Calculated properties

compound	space group	case	theory	remark	calculated minimum direct band gap [eV]
Ga₂TeS	P3̄m1	2D sheet, thickness 1 layer	PBEsol	-	0.869
K₃BP₂	C2/c	(110) face, 6.2 Å thick layer	HSE06	-	1.992
CuAuF₆	P2₁/c	-	HSE06	-	0.699
Bi₃SbGa₂Te₉	Cm	-	HSE06	-	0.830
Cd₄MgS₃Se₂	R3m	-	HSE06	-	1.740
lithium azide (LiN₃)	C2/m	-	optB86b-vdW	-	4.322
Ag₄SiSe₄	Cm	(010) face, 17.6 Å thick layer	HSE06	-	1.083
Bi₄Sc₂Ba₃	C2/m	(110) face, 13.8 Å thick layer	HSEsol	doubtful: the k-mesh, or the interpolation on it, may be too coarse	0.933
Ga₅N₂P₃	Imm2	(100) face, 7.1 Å thick layer	r2SCAN	-	1.906
zircon-type scandium arsenate	I4₁/amd	(110) face, 4.8 Å thick layer	HSE06	-	5.211
LaLi₂NaP₂	P3̄m1	(112̄0) face, 6.4 Å thick layer	HSE06	-	1.493
In3GaPAs3	Cm	(010) surface, 10.5 Å film	HSEsol	-	1.441